{"formula": "a single Ag adatom on Hf(0001)", "xc": "DFT (PBEsol)", "nearest-neighbor Hf distance at the saddle point of the minimum-barrier hop [angstrom]": 2.74, "hTS of the easiest hop (zero at the clean surface's outermost atom) [angstrom]": 2.12, "size of the adatom's Hirshfeld spin moment at the activated state of the easiest hop [Bohr magnetons]": 0.00}